First-principles data

bismuth antimonide BiSb in R3m, no. 160, (11-20) face, 11.0 Å film
functional: LDA
surface energy: 0.51 J m⁻²

B2 ZnLa(110) surface, 10.6 Å film
functional: r²SCAN
remark: doubtful: it includes the strain energy of another functional's geometry
surface energy: 0.83 J m⁻²